Computed values

The (100) surface of BaCoNiAs2 (space group I-4m2) (6.1 Å film) was studied in GGA-PBEsol, where its net magnetic moment equals 0.00 μB per atom.
Within LDA, an isolated sheet of NiBr₂ (space group R3̄m) (layer number N = 1) is found to have a cleavage energy of 0.23 J/m².
A neutral Ir vacancy in IrNiSi2 (space group Pmm2) (32-atom cell) was studied in GGA-PBE, where its density of states within about 0.4 eV of the Fermi level equals 0.268 states/eV per atom.
Within LDA, PtAl₃ (space group Pm3̄m) is found to have a density of states within about 0.4 eV of the Fermi level of 0.427 states/eV per atom.
Within PBE+SOC, TaWMo (space group I4mm) is found to have a density of states within about 0.4 eV of the Fermi level of 0.447 states/eV per atom.
Within GGA-PBEsol, a neutral Al interstitial in GaAl6Sb7 (space group I-4m2) (28-atom cell, from the pure elements) is found to have a formation energy of 1.92 eV.
A (010)-oriented surface of Cd₄S₃Se (space group Cm) (slab thickness = 10.6 Å) was studied in LDA (remark: doubtful: it includes the strain energy of another functional's geometry), where its surface energy equals 0.44 J/m².
In the lab, PbC2O4 (P-1) shows a formation enthalpy of -851.4 kJ/mol, or -1.261 eV/atom (298 K). Within GGA-PBE, PbC₂O₄ (space group P1̄) (remark: doubtful: it includes the strain energy of another functional's geometry) is found to have a formation energy of -1.25 eV per atom.
An isolated sheet of NbMoS₄ (space group Cm) (layer number N = 1) was studied in r²SCAN (remark: doubtful: it includes the strain energy of another functional's geometry), where its formation energy equals -1.08 eV per atom.
Within r2SCAN+D3(BJ), N substituting for O in CaSeO4 (space group I41/a) (1 in 16) (remark: doubtful: it includes the strain energy of another functional's geometry) is found to have a substitution energy of 4.62 eV.
Within HSE06@PBE, a neutral S-on-Pt antisite in a sheet of HfZrPtS6 (36-atom cell) is found to have a calculated widest gap near the Fermi level of 2.233 eV and a calculated gap between filled and empty levels of 2.233 eV.
Within HSE06@PBE, a (100)-oriented surface of IrSbTe (space group Pca2₁) (slab thickness = 6.4 Å) is found to have a calculated band gap of 0.78 eV.